Computed values

1. H_i in a-In-Ta-O (In:Ta = 5:1): HSE06 hybrid DFT (remark: a learned potential made the glass; not checked against measurements; some of its traps are shallow in r2SCAN, and may ionise in a larger cell) standard deviation over sites of the energy as a hydroxyl beside two trapped electrons less that as a hydride (charge -1) 0.44 eV